| formula | symmetry | case | theory | remark | result |
|---|---|---|---|---|---|
| BaN4 | Pnma | - | r2SCAN, for the best-conducting or the mean polarisation | - | lowest plasmon energy ħω_p (highest-conductivity or averaged polarization) 3.31 eV |
| NaMg2Bi2 | C2/m | wavelength: 633, thickness: 10 | r2SCAN+rVV10, for the best-conducting or the mean polarisation | - | lowest plasmon energy ħω_p (highest-conductivity or averaged polarization) 2.45 eV; photon energy at which the imaginary part of the interband dielectric function reaches 1 (highest-conductivity polarization or polarization average) 2.19 eV |
| CoGa3 | P42/mnm | - | r2SCAN, for the best-conducting or the mean polarisation | above a zero of ε1 at 0.30 eV that is too damped to count | lowest plasmon energy ħω_p (highest-conductivity or averaged polarization) 14.71 eV |
| Mo3O7F2 | Amm2 | wavelength: 555, thickness: 200 | r2SCAN, for the best-conducting or the mean polarisation | - | lowest plasmon energy ħω_p (highest-conductivity or averaged polarization) 1.94 eV |
| CaAuGa | Pnma | - | r2SCAN, for the best-conducting or the mean polarisation | above a zero of ε1 at 1.95 eV that is too damped to count | lowest plasmon energy ħω_p (highest-conductivity or averaged polarization) 12.42 eV |
| SrCaNi2H6 | P4/mmm | - | r2SCAN, for the best-conducting or the mean polarisation | - | lowest plasmon energy ħω_p (highest-conductivity or averaged polarization) 1.90 eV |
| Sr3LaO4 | Pm-3m | wavelength: 555, thickness: 200 | PBEsol, for the best-conducting or the mean polarisation | - | lowest plasmon energy ħω_p (highest-conductivity or averaged polarization) 1.74 eV; photon energy at which the imaginary part of the interband dielectric function reaches 1 (highest-conductivity polarization or polarization average) 0.73 eV |
| ScZrN2 | R-3m | - | r2SCAN+rVV10, for the best-conducting or the mean polarisation | - | lowest plasmon energy ħω_p (highest-conductivity or averaged polarization) 2.39 eV |
| BaAl3 | P6_3/mmc | - | r2SCAN, for the best-conducting or the mean polarisation | - | lowest plasmon energy ħω_p (highest-conductivity or averaged polarization) 10.83 eV |
| Li3MgHf12N16 | Immm | - | r2SCAN, for the best-conducting or the mean polarisation | - | lowest plasmon energy ħω_p (highest-conductivity or averaged polarization) 2.16 eV |
| NiPb2 | P4_2/mnm | - | r2SCAN, for the best-conducting or the mean polarisation | above a zero of ε1 at 1.32 eV that is too damped to count | lowest plasmon energy ħω_p (highest-conductivity or averaged polarization) 13.00 eV |
| Ca4GaSn3 | Pmm2 | - | r2SCAN, for the best-conducting or the mean polarisation | above a zero of ε1 at 1.03 eV that is too damped to count | lowest plasmon energy ħω_p (highest-conductivity or averaged polarization) 12.17 eV |
| Ba3La2Ge2Se4 | R-3m | - | r2SCAN+rVV10, for the best-conducting or the mean polarisation | above a zero of ε1 at 1.34 eV that is too damped to count | lowest plasmon energy ħω_p (highest-conductivity or averaged polarization) 11.54 eV |
| Y4Sn2Se5 | Immm | wavelength: 555, thickness: 200 | r2SCAN, for the best-conducting or the mean polarisation | above a zero of ε1 at 0.98 eV that is too damped to count | lowest plasmon energy ħω_p (highest-conductivity or averaged polarization) 16.22 eV |
| AgCuCdAlSe4 | I-4 | - | r2SCAN+rVV10, for the best-conducting or the mean polarisation | - | lowest plasmon energy ħω_p (highest-conductivity or averaged polarization) 1.42 eV |
| Mg2PtAuSnSb | R3m | - | r2SCAN+rVV10, for the best-conducting or the mean polarisation | - | lowest plasmon energy ħω_p (highest-conductivity or averaged polarization) 2.17 eV |
| Hf2Zr2CN3 | R-3m | - | r2SCAN, for the best-conducting or the mean polarisation | above a zero of ε1 at 2.70 eV that is too damped to count | lowest plasmon energy ħω_p (highest-conductivity or averaged polarization) 15.52 eV |
| Ge4Mo3N9 | R3m | - | r2SCAN, for the best-conducting or the mean polarisation | above a zero of ε1 at 0.66 eV that is too damped to count | lowest plasmon energy ħω_p (highest-conductivity or averaged polarization) 22.81 eV |
| TiWN2 | P4/mmm | - | r2SCAN, for the best-conducting or the mean polarisation | above a zero of ε1 at 3.87 eV that is too damped to count | lowest plasmon energy ħω_p (highest-conductivity or averaged polarization) 16.81 eV |
| Ba6NiIn2 | P-62m | wavelength: 633, thickness: 10 | PBEsol, for the best-conducting or the mean polarisation | - | lowest plasmon energy ħω_p (highest-conductivity or averaged polarization) 8.09 eV |
| In2NbS2 | P6_3/mmc | - | r2SCAN, for the best-conducting or the mean polarisation | - | lowest plasmon energy ħω_p (highest-conductivity or averaged polarization) 4.20 eV |
| Li3BC2 | P-3m1 | - | r2SCAN, for the best-conducting or the mean polarisation | above a zero of ε1 at 2.89 eV that is too damped to count | lowest plasmon energy ħω_p (highest-conductivity or averaged polarization) 5.63 eV |
| TaSe3 (tantalum triselenide) | P2_1/m | - | r2SCAN, for the best-conducting or the mean polarisation | above a zero of ε1 at 0.84 eV that is too damped to count | lowest plasmon energy ħω_p (highest-conductivity or averaged polarization) 21.24 eV |
| Mg5RhPb | P4/mmm | - | r2SCAN, for the best-conducting or the mean polarisation | above a zero of ε1 at 1.34 eV that is too damped to count | lowest plasmon energy ħω_p (highest-conductivity or averaged polarization) 11.88 eV |